Calculated properties

crystal  case  functional  remark  ΔG‡ at 25 °C (maximum rise in G from the reactants or any prior minimum) [kJ/mol]  per-bond log10 TST rate (rate in s⁻¹) for 1 M etchant at T = 25 °C
Si-N cleavage reaction in the SiN_x wet etch by aqueous HF (model cluster Si(NH<sub>2</sub>)<sub>2</sub>F-NHSiH<sub>3</sub>)  microsolvated by 2 extra waters, 1 mol/L etchant, associative route  DLPNO-CCSD(T)/CBS//B3LYP-D4 plus ωB97M-V/SMD solvation  this method missed its lab check; probably overstates the barrier, as another protonated group would leave first; ωB97M-V's Si-N barriers are far below those from measured etch rates  67.0  1.1